Formula  System  Functional  Remark  Transition-state energy (relative to the separated reactants) [eV]  Activation barrier (from the adsorbed state) [eV]  Reaction energy (from the separated reactants to the adsorbed products) [eV]  Reaction energy (from the separated reactants to the separated products) [eV]
amorphous SiO2 with 4.1 OH per nm²  reaction [C4H10O2Si]H* + MoO2Cl2 → [C4H10O2Si]MoO2Cl* + HCl at a full inhibitor layer of butyltrihydroxysilane (bound by Si(nBu)(OH)3 + H* → SiC4H11O2* + H2O; 2.8 per nm²), 1.45 nm² cell  HSE06-D3(BJ)//r2SCAN+rVV10  not checked against measurements; one patch of a glass that a learned potential made; the slab has a lower form  -0.21  0.78  -0.39  -0.19